At the r2SCAN+rVV10 level, Br6 Ce1 Pt1 (space group C2/m, #12) shows a formation energy relative to the convex hull of 119 meV atom⁻¹, a crystal binding energy relative to isolated atoms of 3.55 eV per atom, a ρ of 5.25 g/cc and a formation energy per atom including spin-orbit coupling of -1.128 eV per atom.
At the DFT-HSE06 level, Cd1 Cu3 F12 K4 (space group Im-3m, #229) shows a largest absolute integrated magnetization in any Cu atomic sphere of 0.85 μB.
According to r2SCAN+rVV10, CsBrCl (space group I4/mmm) has a formation energy relative to the convex hull of 25 meV atom⁻¹, a crystal binding energy relative to isolated atoms of 2.76 eV per atom and a ρ of 3.46 g/cc.
At the DFT-r2SCAN level, Sc2RhGa (space group P4/mmm) shows a 3d orbital population per Sc atom (occupied states) of 1.8, a scandium 3d band centre (filled states only, Fermi level at zero) of -2.29 eV, a 4d orbital population per Rh atom (occupied states) of 8.4, a rhodium 4d band centre (filled states only, Fermi level at zero) of -2.91 eV, a 4s orbital population per Ga atom (occupied states) of 1.2 and a gallium 4s band centre (filled states only, Fermi level at zero) of -6.62 eV.